DFT results

| Crystal | Symmetry | Case | Functional | Lowest ω_opt(Γ) (< 0 if imaginary) [cm⁻¹] |
|---|---|---|---|---|
| Ga3InAl2As6 | P31m, no. 157 | +1.6% equibiaxial strain in (0001) | r2SCAN | 59.60 |
| GaIn2As3 | I-4m2, no. 119 | - | r2SCAN | 52.99 |
| zirconium tetraiodide (ZrI4) | P-43m, no. 215 | - | r2SCAN+D3(BJ) | 36.38 |
| cubic tungsten trioxide | - | +1.5% (110) biaxial strain, out-of-plane dimension fixed | SevenNet-0 (machine-learned potential) | -194.7 |
| InCuCl4 | R-3m, no. 166 | - | MACE-MPA-0 (machine-learned potential) | -99.21 |
| rock-salt lead selenide | - | +2% (001) biaxial strain, out-of-plane dimension fixed | revTPSS | 25.70 |
| SnSi7C8 | Pm, no. 6 | - | PET-OMAD-S (machine-learned potential) | 117.5 |
| KLuZr2O6 | Pmm2 | - | MACE-MPA-0 (machine-learned potential) | -83.64 |